1. Mg4NiAu2(10-10) surface (R-3m, no. 166), 5.2-Å-thick slab: DFT-PBEsol work function 3.78 eV
2. ordered Na0.75Li0.25H3Si2O6 (P1, no. 1): MACE-MPA-0 (machine-learned potential) shear modulus (Hill average) 28.25 GPa, Young's modulus (Hill average) 69.52 GPa, highest zone-centre vibration of the computed cell 3576 cm⁻¹, energy of mixing from NaH3Si2O6 and LiH3Si2O6 in the Fdd2 structure 0.095 meV/atom, Poisson's ratio (Hill average) 0.231, longitudinal speed of sound in a polycrystal 6.106 km/s
3. MgPbSe2 (R3m, no. 160): DFT (r2SCAN) mean electron effective mass 0.38 m_e
4. monoclinic TbHO2: DFT-PBEsol volume 11.0 Å³/atom
5. Sr4Cu2Al3 (C2/m): HSEsol theoretical band gap 0.00 eV
6. Fe2Co3(0001) surface (R-3m, no. 166), 12.1-Å-thick slab: hybrid DFT (HSE06) (remark: doubtful) work function 4.08 eV
7. La2NiAgZn(010) surface (P2_1/m, no. 11), 9.0-Å-thick slab: mBEEF (remark: doubtful: it includes the strain energy of another functional's geometry) surface energy 0.90 J/m2
8. MoRu2 (P3m1, no. 156), substitutional Mn impurity at the Mo site (MnMo) (site 2 of 4), doped with 8.33% manganese: DFT-PBEsol lattice constant a 2.721 Å, lattice constant c 25.95 Å, mean distance from the doped site to its 12 nearest neighbours 2.672 Å, change in volume per atom -0.916 %
9. HgPtCl6 (C2/m, no. 12), 2D sheet, 1 layer thick: rVV10 ionization energy 6.78 eV
10. Ca4Ir(001) surface (I4_1/amd, no. 141), 6.1-Å-thick slab: vdW-DF work function 1.72 eV
11. RhNi5In3Sn3 (Pmm2, no. 25), substitutional Sb impurity at the Sn site (SbSn) (next to 3 In, 4 Ni and 2 Rh), 1 in every 6 substituted: optB88-vdW density of states within about 0.4 eV of the Fermi level 0.531 states/eV per atom
12. Pb3Cd4S5Se2 (P1), Sn substituting for Pb (site 3 of 3), 1 in 6: DFT (LDA) (remark: doubtful: it includes the strain energy of another functional's geometry) substitution energy 0.19 eV
13. IrCuAl2 (Cmme, no. 67): DFT (r2SCAN) density of states within about 0.4 eV of the Fermi level 0.080 states/eV per atom
14. ordered In0.25Ga0.25Al0.5P (I-42m, no. 121), neutral Ga on the Al site (GaAl), 40-site supercell, all Δμ = 0 relative to the elemental phases: DFT (r2SCAN) formation energy 0.48 eV
15. HfV3Al2C2 (P3m1), neutral C vacancy (next to 3 Hf and 3 V), 32-atom cell: DFT (r2SCAN) mean outward shift of the defect site's first shell of neighbours 0.050 Å, largest shift of a host atom 0.072 Å
16. TiVO4 (P2_1/m, no. 11): hybrid DFT (HSE06) formation energy -2.90 eV/atom